Computed values

Within LDA, Ga2AlB3N6 [R3] (at 3 GPa) is found to have an electron effective mass m* of 0.39 m_e.